DFT results

wurtzite AlN (P63mc), Os on Al's site, charge -2, spin 3/2, about C3v symmetry, nucleus: Al with 4 N at 1.82 to 1.93 Å, 2.84 Å from the atom with the most spin, mean of 3 alike by DD-PBE0 on HSE06 geometries (remark: the isotropic part lacks core polarization) => isotropic ²⁷Al hyperfine coupling a 3.74 MHz, axial ²⁷Al hyperfine coupling b (A∥ = a + 2b) 0.65 MHz
sapphire (aluminum oxide), rhodium in an interstitial position, charge +2, spin 1/2, about Ci symmetry, nucleus: Al with 6 O at 1.80 to 2.09 Å and 1 Rh at 2.27 Å, 2.27 Å from the atom with the most spin, mean of 2 alike by DFT-HSE06 (remark: the isotropic part lacks core polarization) => isotropic ²⁷Al hyperfine coupling a -11.1 MHz, axial ²⁷Al hyperfine coupling b (A∥ = a + 2b) 0.80 MHz